Task: estimate the r²SCAN+rVV10 result for ordered SrSe$_{0.2}$S$_{0.8}$ (C2/m) (temp. 600 K).
Answer: heat-carrier mean free path (median) 23 nm, median speed of heat-carrying phonons 2.5 km s⁻¹ and median phonon scattering time for heat-carrying modes 8.8 ps

Q: What does DFT-r2SCAN give for MgFe$_{6}$Ge$_{6}$ (magnesium iron germanide) (P6/mmm)?
A: The relative change in cell parameter a (%) for a relative volume change of 1% is 0.36 and the percent change in lattice parameter c per 1% change in volume is 0.28.

Q: What does r²SCAN+rVV10 give for Ba$_{3}$Sr$_{3}$Bi$_{2}$N$_{2}$ (barium strontium bismuth nitride) (P6$_{3}$/mmc) (temp. 300 K)?
A: The a-axis lattice thermal conductivity is 0.85 W m-1 K-1, the lattice thermal conductivity along [010] is 0.85 W m-1 K-1 and the lattice thermal conductivity along [001] is 1.0 W m-1 K-1.

Q: What does r²SCAN and r²SCAN+rVV10 give for NbOBr2 (C2)?
A: The largest ω$_{LO}$ among the polar modes is 837 cm⁻¹.